Q: What does r2SCAN+rVV10 give for a shorted capacitor of polar (Pca21) Hf0.5Zr0.5O2 (001) between O-ended RuO2(100) electrodes (8 cation planes thick, ordered alloy, rutile RuO2 strained to fit the film, abrupt single-domain model, polarization counted from cubic fluorite, with 1/2 O removed and 1/2 N added for each outermost cation at its top interface, polarized away from the top interface) (remark: not checked against measurements; an electrode reconstructed; an energy is sensitive to spin; the reference film became distorted at an interface; includes any change in the interface's reconstruction)?
A: The energy change from the stoichiometric interface (relative to O2 and N2 at 0 K, uncorrected) is 2.52 eV per O replaced.